At the PBEsol level, a cluster of 4 Ag atoms on the bare RuAl(110) surface (energetically best mounded or standing shape) shows a min. d(Ag–Ag), intracluster of 2.69 Å, a min. distance to a surface aluminum atom of 2.63 Å, a sum of the Bader charges of the cluster atoms of -0.56 e, a Σm_Hirshfeld over the cluster atoms (spin only) of 0.0 Bohr magnetons and an adhesion energy relative to the free cluster frozen in its supported geometry (positive = bound) of 6.49 eV.